First-principles data

[r²SCAN+rVV10] I4/mmm KAgO(110) on Pnma BaH2(001): W_sep = 0.53 J/m2, minimum distance across the interface d_min = 1.82 angstrom, interfacial dipole = -0.65 eV